First-principles data

H3CO–Si–O–Si(NH)–H dimers
functional: DFT (PBE)
strain and crowding energy: 0.89 eV per dimer

Hf2Ni3Ge4 (Cmce)
functional: r2SCAN meta-GGA
volume: 14.4 Å³ per atom

NaPbI3 (No. 156), (11-20) surface plane, atoms: as cut
functional: r²SCAN+rVV10
semilocal ionisation energy: 5.50 eV
semilocal electron affinity: 3.80 eV

CsCl-type PdBe, (211) surface plane
functional: DFT (PBE)
work function: 4.61 eV

LuBiO4 (Cmmm)
functional: r²SCAN+rVV10
density: 9.01 g/cm³
energy above competing phases: 43 meV/atom
cohesive energy: 5.30 eV/atom

CsAu(IO3)4 (C2)
functional: r2SCAN meta-GGA
magnetic moment: 0.00 μB per atom

Bi in a dilute Ag–Bi alloy at 350 °C and +0.4 GPa
functional: PBEsol barriers and modes in the five-frequency model
remark: positive pressure is hydrostatic tension
log10 of the solute's D in cm²/s: -14.01

H|Ge1Si1|Br at −2% strain with 12.5×10¹² electrons per cm²
functional: VASP (PBE, rigid bands)
Stark shift of the gap: 40 meV
capacitance-equivalent thickness: 1.65 nm